DFT results

crystal & symmetry & system & theory & remark & result \\
\hline
tetragonal ordered Ge$_{0.5}$Si$_{0.5}$O$_2$ (110) surface & I4$_1$md & 8.6 Å film & PBEsol & - & CBM depth below vacuum 5.4 eV \\
cubic intermetallic CoPd (001) surface & Fd$\bar{3}$m & 7.5 Å film & PBE & - & density of states within about 0.2 eV of the Fermi energy 1.275 states/eV per atom; spin polarization near E$_F$ -73.15 %; maximum local spin moment 2.048 μ_B \\
monoclinic iron titanium sulfide (FeTi$_2$S$_4$) & C2/m & (001) face, 5.1 Å film & AM05 & doubtful: it includes the strain energy of another functional's geometry & specific surface energy 1.6 J/m2 \\
ZnSiN2 & P3m1 & (11-20) surface, 6.1 Å film & PBE0@PBE & - & ionization potential (IP) 6.8 eV \\
La3AgGeS7 & P63 & - & PBEsol & - & volume per atom 22 Å³/atom \\
Hf3MoN4 & Pmn21 & - & PBE & - & density of states within about 0.4 eV of the Fermi energy 0.382 states/eV per atom \\
L12 Fe$_3$Ga (111) surface & - & 8.4 Å film & PBE & - & magnetic moment 1.8 μ_B/atom \\
hexagonal zirconium nitride & P6$_3$/mmc & P substitutional on N (P$_{N}$), 25% P & r²SCAN+rVV10 & - & density of states within about 0.4 eV of the Fermi energy 0.395 states/eV per atom \\
half-Heusler ScPdSb (110) surface & F$\bar{4}$3m & 4.4 Å film & PBEsol & - & average distance from each atom to its closest neighbor 2.570 Å; separation of the film's two opposite outermost atomic planes 2.462 Å; separation of the closest pair of atoms 2.487 Å \\
monoclinic ordered SnS$_{0.5}$Se$_{1.5}$ & P2$_1$/m & ultrathin sheet, 1 layer & PBE+D3(BJ) & - & cleaving energy 0.4 J/m2 \\
trigonal ordered In$_{0.5}$Ga$_{0.5}$S & P$\bar{3}$m1 & ultrathin sheet, 3 layers & CHGNet 0.3.0+D3(BJ) (machine-learned potential) & - & cleaving energy 0.4 J/m2 \\
orthorhombic Cd$_2$ZnS$_2$Se & Imm2 & - & GLLB-SC & - & theoretical minimum direct band gap 2.282 eV \\